[PET-MAD corrected by r2SCAN+rVV10, by classical dynamics] Ba2BiSb2 [Immm], temperature: 700: mean linear thermal expansion coefficient from 300 to 700 K by molecular dynamics with a DFT-corrected potential = 19.6 ×10⁻⁶ K⁻¹